First-principles data

With HSE06 at r2SCAN's lattice, we obtain for the vacancy–O complex (VF–OF) in fluorite CaF₂ (charge state +1, C_2v symmetry) an interatomic distance d_O–Ca from the defect O, averaged over 2 adjacent Ca atoms of 2.294 Å.